{"compound": "Ti3Ge", "space_group": "Pm-3n", "method": "RPA@r²SCAN", "formation energy [eV per atom]": -0.39}
{"compound": "monoclinic BaSr5SSe3Te2", "space_group": "Cm, monoclinic", "system": "-2.4% uniaxial strain along [100]", "method": "hybrid DFT (HSE06)", "remark": "without LO-TO splitting", "highest zone-center phonon [cm⁻¹]": 189}
{"compound": "Ta2CrFe", "space_group": "Fm-3m", "method": "PBEsol+DMFT", "largest lasting moment of a d shell in the paramagnet [μB]": 0.236, "largest instantaneous moment of a d shell [μB]": 1.772, "mass enhancement of the quasiparticles": 1.282}
{"compound": "rhombohedral Ta2Nb3V", "space_group": "R-3m, rhombohedral", "method": "DFT (LDA)", "remark": "doubtful: it includes the strain energy of another functional's geometry", "formation energy [eV per atom]": 0.14}